Simulation summary

compound & symmetry & case & functional & computed band gap [eV] \\
\hline
Tl₆MoO₁₂ & R3̄ & - & revPBE0 & 2.18 \\
Ca₂InGaN₂ & P4mm & - & HSE06 & 0.00 \\
AuIn₃As₂Te₂ & P4̄m2 & at 8 GPa & HSE06 & 0.34 \\
Al3N2P & Imm2 & +0.8% biaxial strain in the (001) plane & HSE06 & 0.56 \\